With r²SCAN, we obtain for ZnPdCoHf [F-43m] a wavelength of the dip in reflectivity of 400 nm and a dip reflectivity R_dip of 37 %.

With r²SCAN, we obtain for Al3Ni2Tm [P6/mmm] a 11 component of the elastic stiffness tensor in Voigt notation of 224 GPa, a 12 component of the elastic stiffness tensor in Voigt notation of 77.2 GPa, a 13 component of the elastic stiffness tensor in Voigt notation of 68.9 GPa, a 33 component of the elastic stiffness tensor in Voigt notation of 269 GPa and a 44 component of the elastic stiffness tensor in Voigt notation of 84.3 GPa.